Computed values

1. ZrHfN₂ (space group P6̄m2): r²SCAN average DOS within approximately ±0.2 eV of the Fermi level 0.256 states/eV per atom, G_VRH 158.6 GPa, Hill Young's modulus EH 397.1 GPa, elastic constant C11 522.9 GPa, elastic constant C12 151.3 GPa, elastic constant C13 123.6 GPa
2. AuAg₂Sb (space group P3m1): SCAN (remark: doubtful: it includes the strain energy of another functional's geometry) formation energy per atom 0.15 eV/atom
3. RhCuAl₄ (space group I422): PBEsol bulk elastic modulus 127 GPa
4. CdZnS₂ (space group P4̄m2), biaxial ε∥ = -2.4%, (001) plane: PBEsol G_VRH 23.28 GPa, Hill Young's modulus EH 63.27 GPa, elastic constant C11 112.6 GPa, elastic constant C12 41.03 GPa, elastic constant C13 65.22 GPa
5. W2TaC3 (space group P-6m2): PBE average DOS within approximately ±0.2 eV of the Fermi level 0.358 states/eV per atom
6. Ti₂Ag (space group I4/mmm), biaxial ε∥ = -1.5%, (001) plane: r²SCAN volume 17.0 Å^3/atom
7. LaInGe (space group P6₃/mmc): PET-OMAD-S (machine-learned potential) minimum optical phonon frequency ω_min at the Γ point (imaginary modes negative) -60.98 cm-1
8. SrWSe₄ (space group I4₁/a): PBE volume 30.9 Å^3/atom
9. rock-salt CaTe (space group Fm3̄m), biaxially strained by +2% in the (001) plane, cell otherwise fixed: HSE06@PBE theoretical smallest direct gap 3.570 eV
10. AgCu₂In (space group P6̄m2): PET-OMat-S (machine-learned potential) minimum optical phonon frequency ω_min at the Γ point (imaginary modes negative) 86.34 cm-1
11. hexagonal close-packed Re, biaxially strained by +3% in the (101̄0) plane, cell otherwise fixed: EAM (force field) minimum optical phonon frequency ω_min at the Γ point (imaginary modes negative) 121.5 cm-1
12. GaAlSb2 (space group P-4m2): PBEsol lattice parameter a 4.350 Å, c-axis length 6.125 Å, volumetric mass density 4.875 g cm⁻³, average nearest-neighbor distance 2.657 Å